Calculated properties

β-Si3N4 (P63/m), Ga on Si's site, in the growth that favours it most, with chemical potentials relative to the elements of -0.27 eV for Ga and -1.6 eV for Si by r2SCAN with HSE06 band edges (remark: not checked against measurements) => defect formation energy at the valence band maximum (q = 0) 2.31 eV, defect formation energy at the valence band maximum (q = -1) 3.22 eV, formation energy for E_F in the middle of the band gap 0.33 eV
HfZrO4 (Cmmm), In on Hf's site, in the growth that favours it most, with chemical potentials relative to the elements of -2.98 eV for In and -9.21 eV for Hf by r2SCAN with HSE06 band edges (remark: the host itself is unstable; the chemical potentials are unsure; not checked against measurements) => defect formation energy at the valence band maximum (q = +1) 2.23 eV, defect formation energy at the valence band maximum (q = -1) 2.48 eV, formation energy for E_F in the middle of the band gap -0.17 eV